DFT results

## ordered Sn₀.₂₅Ge₀.₇₅Te (space group Cm), (010) slab, slab thickness = 4.2 Å
MS2 results
remark: doubtful: it includes the strain energy of another functional's geometry
surface energy: 0.27 J/m²

## ordered InP₀.₆As₀.₄ (space group Cm), neutral As monovacancy (V(As)) (site 2 of 2), calculated in a cell of 30 atoms
PBEsol results
remark: doubtful
net spin moment of the cell: 0.094 μB
largest spin moment on one atom: 0.012 μB

## AgAu₂ (space group Immm), (010) slab, slab thickness = 10.2 Å
MACE-MPA-0 (machine-learned potential) results
surface energy: 0.84 J/m²

## Ru₃Pt (space group Imm2)
r2SCAN results
lattice constant a: 2.726 Å
lattice constant b: 8.657 Å
lattice constant c: 4.721 Å
density: 14.86 g/cm³
mean distance to the nearest neighbour: 2.651 Å
shortest distance between two atoms: 2.648 Å